Computed values

Within MACE-MPA-0 (machine-learned potential), Cu4CrFeSn2S8 (I-4m2) is found to have an isotropic aggregate VS of 1.897 km/s and an elastic Debye temperature θD of 233.3 K.
Within r2SCAN+SOC, the ordered Mg0.5Zn0.5Ag(110) surface (Fm-3m) (11.3 Å film) is found to have a calculated electronic band gap of 0.00 eV.
the LaPdCuSn2(010) surface (P2_1/m) (8.9 Å film) was studied in r2SCAN+SOC, where its work function equals 4.08 eV.
Within OFR2, neutral V_La in La2RhNi8Al (Cmmm) (36-atom cell, from the pure elements) (remark: doubtful: it includes the strain energy of another functional's geometry) is found to have a defect formation enthalpy ΔHf of 4.85 eV.
Within PBEsol, La6Pd9Au3Si2Sb10 (P2) (far pair) is found to have a DOS within ~0.4 eV of EF of 0.362 states/eV per atom.
Neutral Si_Ni in Ca3Ni4Si4 (I-43m) (33-atom cell, from the pure elements) was studied in MACE-MPA-0 (machine-learned potential), where its defect formation enthalpy ΔHf equals 1.16 eV.
BaRuRhP2 (I-4m2) was studied in PBEsol, where its DOS within ~0.2 eV of EF equals 0.391 states/eV per atom, its shear modulus (VRH average) equals 56.32 GPa, its isotropic Young's modulus in the Voigt–Reuss–Hill (VRH) scheme equals 142.4 GPa, its elastic tensor component C11 equals 225.6 GPa, its elastic tensor component C12 equals 90.54 GPa and its elastic tensor component C13 equals 53.22 GPa.
Sn_Ag (site 1 of 2) in Ag3PS4 (Pmn2_1) (1 in 12) was studied in PBEsol, where its substitutional energy equals 0.51 eV.
The (100) surface of perovskite LuGaO3 (Pnma) (8.3 Å film) was studied in HISS, where its calculated electronic band gap equals 4.85 eV.
the HfW2TiO8(010) surface (Imm2) (10.2 Å film) was studied in HSE06, where its calculated electronic band gap equals 0.00 eV.
Within PBEsol, neutral V_Mg in MgY4Ga3 (P4/mmm) (32-atom cell, from the pure elements) is found to have a defect formation enthalpy ΔHf of 0.37 eV.
the orthorhombic AgAlO2(100) surface (8.0 Å film) was studied in HISS+SOC, where its calculated lowest direct band-gap energy E_dir equals 3.392 eV.